{"compound": "Sb7GaP4As4", "space_group": "Pmm2", "method": "DFT-PBE", "mean atomic volume [A^3/atom]": 24.7}
{"compound": "Fe3Co2Ni", "space_group": "P-3m1", "system": "+0.75% isotropic strain within the (0001) plane", "method": "DFT-PBEsol", "mean atomic volume [A^3/atom]": 11.1}